Computed values

Formula, Symmetry, Case, Method, Remark, Relative energy taking the Cm atomic ordering with 42% unlike-species pairs as zero [meV per atom]
monoclinic ordered PbS0.625Se0.375, "C2/m, no. 12", C2/m order with 46% unlike pairs, r²SCAN, -, -0.890
trigonal ordered Si0.75Ge0.25C, "P3m1, no. 156", -, r²SCAN, -, 4.689
triclinic W2MoSe3STe2, "P1, no. 1", P1 order with 38% unlike pairs, rev-vdW-DF2, -, -4.061
HgIn2PbI3Cl, P1, P1 order with 40% unlike pairs, HSE06, doubtful: it includes the strain energy of another functional's geometry, 1.692
monoclinic Ga2AlB2As5, "Cm, no. 8", -, r²SCAN, -, -5.224
monoclinic Be2ZnCd2SSe4, "Cm, no. 8", P1 order with 50% unlike pairs, HSE06, -, 4.695
triclinic Ga5NPAs3, "P1, no. 1", Cm order with 37% unlike pairs, HSE06, -, 4.208